Formula & Space group & Method & Remark & Result \\
\hline
La$_2$Ir$_4$GePb$_3$ & P$\bar{4}$m2 & r²SCAN & - & DOS near E$_F$ (about ±0.2 eV) 0.531 states/eV per atom \\
MgCa$_4$SrO$_6$ & C2/m & MS2 & doubtful: it includes the strain energy of another functional's geometry & formation energy per atom -2.93 eV atom⁻¹ \\